DFT results

r2SCAN+rVV10 gives the band of the bend of OH bonded to Hf and Si (mixed with the Si-O stretch of O bonded to Hf and Si; 2 modes per cell) at the reacting site after the step O-HfCl3* + MeNH2 → O-HfCl2(NHMe)* + HCl (earlier: HfCl4 binds at O-H and loses Cl as HCl) on (101) surface of α-cristobalite SiO$_{2}$ with 4.9 Q³ silanols/nm² (simulation cell of 1.6 nm²) (remark: such values missed their lab check in r2SCAN+rVV10; the product may have lower forms) a harmonic wavenumber of the band's lowest mode of 1025 cm-1, a harmonic wavenumber of the band's highest mode of 1045 cm-1, a harmonic wavenumber (as seen by a field normal to the surface) of 1044 cm-1 and a harmonic wavenumber (as seen by a field parallel to the surface) of 1030 cm-1.